Calculated properties

According to PBEsol on r2SCAN geometries, solute Ti atoms in hexagonal tantalum nitride [#187] (rich limits set by the pure elements or spontaneous vacancies, ignoring other compounds) (remark: the same calculation in r2SCAN missed its lab check; this route is in doubt) has an equilibrium activation energy for diffusion by the Ta vacancy mechanism, relative to its most stable site (Ta-rich limit) of 7.24 eV and an activation energy for Ta-vacancy-mediated diffusion at equilibrium under N-rich conditions, referenced to the most stable site of 4.57 eV.
At the DFT (r2SCAN) level, solute Si atoms in trigonal ditantalum nitride [#162] (rich limits set by the pure elements or spontaneous vacancies, ignoring other compounds) (remark: this method missed its lab check) shows an equilibrium activation energy for diffusion by the Ta vacancy mechanism, relative to its most stable site (Ta-rich limit) of 6.02 eV and an activation energy for Ta-vacancy-mediated diffusion at equilibrium under N-rich conditions, referenced to the most stable site of 3.40 eV.
According to DFT (r2SCAN), dissolved Si in TaC [Fm-3m] (rich limits set by the pure elements or spontaneous vacancies, ignoring other compounds) (remark: this method missed its lab check; this route is in doubt) has an equilibrium activation energy for diffusion by the Ta vacancy mechanism, relative to its most stable site (Ta-rich limit) of 6.77 eV and an activation energy for Ta-vacancy-mediated diffusion at equilibrium under C-rich conditions, referenced to the most stable site of 6.14 eV.
According to PBEsol on r2SCAN geometries, dissolved Mn in TaSi2 [P6222] (rich limits set by the pure elements or spontaneous vacancies, ignoring other compounds) (remark: the same calculation in r2SCAN missed its lab check; this route is in doubt) has an equilibrium activation energy for diffusion by the Ta vacancy mechanism, relative to its most stable site (Ta-rich limit) of 9.54 eV and an activation energy for Ta-vacancy-mediated diffusion at equilibrium under Si-rich conditions, referenced to the most stable site of 7.06 eV.
At the RPBE on r2SCAN geometries level, solute W atoms in trigonal tantalum hemicarbide [#164] (rich limits set by the pure elements or spontaneous vacancies, ignoring other compounds) (remark: the same calculation in r2SCAN missed its lab check) shows an equilibrium activation energy for diffusion by the Ta vacancy mechanism, relative to its most stable site (Ta-rich limit) of 8.76 eV and an activation energy for Ta-vacancy-mediated diffusion at equilibrium under C-rich conditions, referenced to the most stable site of 7.76 eV.